compound & system & theory & remark & barrier to diffusion (highest point of the easiest path through the glass, relative to the lowest site, median over 3 cells) [eV] \\
\hline
ZnSnO$_{3}$ (amorphous) & one H2 molecule & rev-vdW-DF2 on r²SCAN+rVV10 geometries & not checked against measurements; a learned potential made the glass; for the intact gas, which may also react with the glass; in some cells one of the path's saddles is unconfirmed, so the barrier may be too low, or a lower path may be missing, or the gas reacts beyond the saddle, or the energy may include a settling of the glass, or a lower site may be missing & 1.40 \\